DFT results

At the AM05 level, half-Heusler TiNiSb shows a density of states within about 0.2 eV of the Fermi level of 1.077 states/eV per atom and a mean Fermi velocity of 2.522 10⁵ m/s.

At the PBE+D3(BJ) level, GaAlNSb (Pmm2, no. 25) shows a density of states within about 0.2 eV of the Fermi level of 0.299 states/eV per atom and a mean Fermi velocity of 7.625 10⁵ m/s.

According to r2SCAN meta-GGA, LiZn3B (P6/mmm) (at 12 GPa) (remark: doubtful) has a density of states within about 0.2 eV of the Fermi level of 0.206 states/eV per atom.

According to DFT (PBEsol), WCrO6 (Pmm2) has a density of states within about 0.2 eV of the Fermi level of 0.168 states/eV per atom.

At the AM05 level, titanium niobium nitride (TiNbN₂) (P4/mmm, no. 123) shows a density of states within about 0.2 eV of the Fermi level of 0.479 states/eV per atom and a mean Fermi velocity of 7.455 10⁵ m/s.

At the rev-vdW-DF2 level, PbSi₃C₃Sn (P3m1, no. 156) (+1.6% biaxial strain parallel to (0001)) (remark: doubtful: the k-mesh, or the interpolation on it, may be too coarse) shows a density of states within about 0.2 eV of the Fermi level of 0.248 states/eV per atom.

According to DFT (PBEsol), Rh has a density of states within about 0.2 eV of the Fermi level of 1.289 states/eV per atom and a mean Fermi velocity of 6.125 10⁵ m/s.

At the DFT (PBEsol) level, AsTe (Fm3̄m, no. 225) (-1% biaxial strain parallel to (111)) (remark: doubtful) shows a density of states within about 0.2 eV of the Fermi level of 0.534 states/eV per atom and a mean Fermi velocity of 14.79 10⁵ m/s.